Simulation summary

crystal; symmetry; case; theory; remark; result
hexagonal lanthanum oxide; P-3m1; nitrogen-for-oxygen substitution (N_O), charge state -1, at the O site coordinated by 4 La at 2.37–2.45 Å; r2SCAN meta-GGA; -; "Bader charge of one La atom 4.6 Å from the defect center 2.08 e; Bader charge of one La atom 4.7 Å from the defect center 2.08 e"
amorphous Ru50Ta50 with one Ru atom replaced by La; -; avg. over sites; r2SCAN meta-GGA; a learned potential made the glass; "electrons lost by La according to Bader charge analysis 0.71 e; V_Bader(La) 18.1 Å^3; local magnetic moment of La 0.0 μ_B; shortest La–X distance (X = any atom) 2.59 Å"
La interstitial in amorphous SiOCN with an H content of 11%; -; in charge state +1, mean value across supercells; r2SCAN meta-GGA; the glass is a bond-switching model; "Bader charge of La in the initial state of the migration 2.23 e; M_tot at the migration IS 0 μ_B; La nearest-neighbor distance before migration 2.27 Å; distortion energy of the amorphous matrix in the initial state of migration 7.34 eV"
extra La atom in organosilicate glass (SiCOH), CH2 bridge fraction 25%; -; net charge 0, mean of per-cell minimum-energy sites; r2SCAN meta-GGA; the glass is a bond-switching model; "electrons lost by La according to Bader charge analysis 1.60 e; M_tot 1 μ_B"